Computed values

calcium vanadium molybdenum oxide CaVMoO6 in Cc, monoclinic by hybrid DFT (HSE06) => sizes of the largest moments within atomic spheres (V) 0.72 μB
NaLiPdF5 in C2/c by hybrid DFT (HSE06) => sizes of the largest moments within atomic spheres (Pd) 0.60 μB
strontium scandium molybdenum oxide Sr2ScMoO6 in P-1, triclinic by hybrid DFT (HSE06) => sizes of the largest moments within atomic spheres (Mo) 0.49 μB
Cs(BF4)2 in C2/m by hybrid DFT (HSE06) => sizes of the largest moments within atomic spheres (F) 0.40 μB
iron tin iridium oxide FeSnIrO6 in P-31c, trigonal by hybrid DFT (HSE06) => sizes of the largest moments within atomic spheres (Fe) 4.10 μB, sizes of the largest moments within atomic spheres (Ir) 0.85 μB
sodium lithium iron chloride NaLiFeCl5 in C2/c, monoclinic by hybrid DFT (HSE06) => sizes of the largest moments within atomic spheres (Fe) 3.94 μB, sizes of the largest moments within atomic spheres (Cl) 0.14 μB
LiWMoO11P2 in Cm, monoclinic by hybrid DFT (HSE06) => sizes of the largest moments within atomic spheres (Mo) 0.40 μB
barium nickel fluoride Ba2NiF6 in P-3m1, trigonal by hybrid DFT (HSE06) => sizes of the largest moments within atomic spheres (Ni) 1.75 μB [observed: Ba2NiF6 (tetragonal, I4/mmm): ordered moment = 1.9 μB (for Ni, 4.2 K)]
rubidium thallium iridium fluoride RbTlIrF6 in P-31c, trigonal by hybrid DFT (HSE06) => sizes of the largest moments within atomic spheres (Ir) 0.54 μB
iron(II) titanate in Cmcm, orthorhombic by hybrid DFT (HSE06) => sizes of the largest moments within atomic spheres (Fe) 3.28 μB [observed: FeTiO3 (ilmenite, R-3): ordered moment = 4 μB (for Fe)]
strontium tantalum molybdenum oxide Sr2TaMoO6 in I4/m, tetragonal by hybrid DFT (HSE06) => sizes of the largest moments within atomic spheres (Mo) 1.61 μB
silver(II) sulfate in I-4, tetragonal by hybrid DFT (HSE06) => sizes of the largest moments within atomic spheres (Ag) 0.54 μB
magnesium ferrite in C2/m, monoclinic by hybrid DFT (HSE06) => sizes of the largest moments within atomic spheres (Fe) 3.92 μB, sizes of the largest moments within atomic spheres (O) 0.14 μB [observed: MgFe2O4 (spinel, Fd-3m): ordered moment = 2.48 μB (for Fe, Fe3+ on octahedral B site, 14 mol% Mg on A sites, neutron diffraction)]
magnesium gold fluoride MgAuF6 in C2/c, monoclinic by hybrid DFT (HSE06) => sizes of the largest moments within atomic spheres (Au) 0.43 μB, sizes of the largest moments within atomic spheres (F) 0.20 μB
barium copper gallium selenide BaCu2GaSe4 in I-42m, tetragonal by hybrid DFT (HSE06) => sizes of the largest moments within atomic spheres (Cu) 0.19 μB
Cs3SrMn2F9 in P-3m1 by hybrid DFT (HSE06) => sizes of the largest moments within atomic spheres (Mn) 4.28 μB